Calculated properties

crystal; functional; remark; result
amorphous germanium-antimony-tellurium-selenium (28 at.% Ge, 5 at.% Sb, 24 at.% Te and 43 at.% Se); r2SCAN+rVV10; a learned potential made the glass; "harmonic heat capacity (500 K) 0.269 J/(g K); harmonic heat capacity (600 K) 0.271 J/(g K)"
a-SiB:H (62 at.% Si, 16 at.% B and 22 at.% H, 1.981 g/cc); r2SCAN+rVV10; a learned potential made the glass; "harmonic heat capacity (500 K) 1.05 J/(g K); harmonic heat capacity (600 K) 1.10 J/(g K)"
a-Si27B7.6O65.4; r2SCAN+rVV10; a learned potential made the glass; "harmonic heat capacity (500 K) 1.01 J/(g K); harmonic heat capacity (600 K) 1.08 J/(g K)"
amorphous phosphorus-selenium (14 at.% P and 86 at.% Se); r2SCAN+rVV10; a learned potential made the glass; "harmonic heat capacity (100 K) 0.235 J/(g K); harmonic heat capacity (150 K) 0.278 J/(g K); harmonic heat capacity (200 K) 0.302 J/(g K); harmonic heat capacity (250 K) 0.315 J/(g K); harmonic heat capacity (300 K) 0.323 J/(g K); harmonic heat capacity (400 K) 0.332 J/(g K)"
amorphous Sn57In20Ga14Al9 oxide; r2SCAN+rVV10; a learned potential made the glass; "harmonic heat capacity (500 K) 0.470 J/(g K); harmonic heat capacity (600 K) 0.486 J/(g K)"
a-Al21.5Ba10.3Hf7.7La3.4O44.4N12.5; r2SCAN+rVV10; a learned potential made the glass; "harmonic heat capacity (100 K) 0.167 J/(g K); harmonic heat capacity (150 K) 0.242 J/(g K); harmonic heat capacity (200 K) 0.302 J/(g K); harmonic heat capacity (250 K) 0.349 J/(g K); harmonic heat capacity (300 K) 0.385 J/(g K); harmonic heat capacity (400 K) 0.433 J/(g K)"
amorphous zirconium-copper-nickel-tantalum alloy (53 at.% Zr, 20 at.% Cu, 16 at.% Ni and 11 at.% Ta); DFT-r2SCAN; a learned potential made the glass; "harmonic heat capacity (500 K) 0.272 J/(g K); harmonic heat capacity (600 K) 0.273 J/(g K)"
a-Si24.8Mg12.8O62.4; r2SCAN+rVV10; a learned potential made the glass; "harmonic heat capacity (500 K) 1.00 J/(g K); harmonic heat capacity (600 K) 1.06 J/(g K)"